DFT results

SevenNet-0 (machine-learned potential) predicts that TaVSi2AsP (space group P4mm) has a mixing enthalpy with respect to P4mm TaVSi2As2 and P4mm TaVSi2P2 of 44.10 meV per atom.